Calculated properties

According to PBEsol on r2SCAN geometries, Mn diffusion via vacancies in molybdenum disilicide in I4/mmm (substitutional on the Mo site, paired with a Mo vacancy, chemical potentials limited by the elemental phases or spontaneous vacancy formation, competing compounds neglected) (remark: the same calculation in r2SCAN missed its lab check; may not be converged with the cell's size; an upper bound; a lower path may be missing; diffusion in real samples may be far faster) has a Mo-rich activation energy for diffusion via equilibrium vacancies of 9.90 eV and a Si-rich activation energy for diffusion via equilibrium vacancies of 8.10 eV. According to optB86b-vdW on r2SCAN geometries, Os diffusion via vacancies in tantalum disilicide in P6$_2$22 (substitutional on the Ta site, paired with a Ta vacancy, chemical potentials limited by the elemental phases or spontaneous vacancy formation, competing compounds neglected) (remark: the same calculation in r2SCAN missed its lab check; an upper bound; diffusion in real samples may be far faster) has a Ta-rich activation energy for diffusion via equilibrium vacancies of 8.43 eV and a Si-rich activation energy for diffusion via equilibrium vacancies of 7.07 eV. At the r²SCAN level, Bi diffusion via vacancies in vanadium mononitride in P-6m2 (substitutional on the N site, paired with a N vacancy, chemical potentials limited by the elemental phases or spontaneous vacancy formation, competing compounds neglected) (remark: this method missed its lab check; a structure wasn't relaxed in its final electronic state; an upper bound; diffusion in real samples may be far faster) shows a V-rich activation energy for diffusion via equilibrium vacancies of 4.46 eV and a N-rich activation energy for diffusion via equilibrium vacancies of 7.17 eV. At the optB86b-vdW on r2SCAN geometries level, Sc diffusion via vacancies in osmium in P6$_3$/mmc (substitutional on the Os site, paired with V_Os) (remark: the same calculation in r2SCAN missed its lab check on differences between solutes) shows a diffusion activation energy at the equilibrium vacancy concentration of 5.98 eV and a Q at fixed vacancy concentration of 2.67 eV. According to r²SCAN, Bi diffusion via vacancies in zirconium diboride in P6/mmm (substitutional on the Zr site, paired with a Zr vacancy, chemical potentials limited by the elemental phases or spontaneous vacancy formation, competing compounds neglected) (remark: this method missed its lab check; may not be converged with the cell's size; an upper bound; diffusion in real samples may be far faster) has a Zr-rich activation energy for diffusion via equilibrium vacancies of 9.97 eV and a B-rich activation energy for diffusion via equilibrium vacancies of 6.77 eV. At the r²SCAN level, Cd diffusion via vacancies in tantalum monocarbide in Fm-3m (substitutional on the C site, paired with a C vacancy, chemical potentials limited by the elemental phases or spontaneous vacancy formation, competing compounds neglected) (remark: this method missed its lab check; diffusion in real samples may be far faster) shows a Ta-rich activation energy for diffusion via equilibrium vacancies of 3.00 eV and a C-rich activation energy for diffusion via equilibrium vacancies of 3.63 eV. According to PBEsol on r2SCAN geometries, Au diffusion via vacancies in niobium disilicide in P6$_2$22 (substitutional on the Nb site, paired with a Nb vacancy, chemical potentials limited by the elemental phases or spontaneous vacancy formation, competing compounds neglected) (remark: the same calculation in r2SCAN missed its lab check; an upper bound; diffusion in real samples may be far faster) has a Nb-rich activation energy for diffusion via equilibrium vacancies of 8.66 eV and a Si-rich activation energy for diffusion via equilibrium vacancies of 6.68 eV. According to PBEsol on r2SCAN geometries, Si migration by the vacancy mechanism in OsAl in Pm-3m (on Al's site, paired with a vacancy of Al, rich limits set by the pure elements or spontaneous vacancies, ignoring other compounds) (remark: the same calculation in r2SCAN missed its lab check; an upper bound; diffusion in real samples may be far faster) has an Os-rich activation energy for diffusion via equilibrium vacancies of 6.03 eV and an Al-rich activation energy for diffusion via equilibrium vacancies of 6.74 eV.